| formula | space group | case | method | remark | result |
|---|---|---|---|---|---|
| Ti$_{5}$W | P$\bar{1}$ | - | DFT-r2SCAN | - | density of states N(E) averaged over approximately E$_{F}$ ± 0.2 eV 1.199 states/eV per atom |
| SrCr$_{2}$C$_{2}$ | I4/mmm | (001) plane strained biaxially by -1% | r²SCAN+rVV10 | - | total magnetic moment per atom 0.72 μB/atom |
| Sn$_{3}$Te$_{2}$Se | R32 | - | optB88-vdW | - | atomic volume 32.7 Å^3/atom |
| TeP$_{2}$O$_{6}$F$_{2}$ | P$\bar{3}$ | (0001) plane strained biaxially by -1% | r²SCAN+D3(BJ) | without LO-TO splitting | maximum zone-center phonon frequency (no LO-TO splitting) 1071 cm⁻¹ |